compound	case	method	remark	isotropic part of the 91Zr hyperfine tensor at the atom with the largest spin, charge state 0 [MHz]
interstitial H atom in the vicinity of the a-ZrO2/a-Al2O3 interface	on the a-Al2O3 side, 1.7 Å from interface 1, bonds: 1 O at charge +1, 1 Al at charge -1	hybrid DFT (HSE06)	one site in one model; the H stays a proton, with its electrons on the stack's own atoms; this method missed its lab check	62.3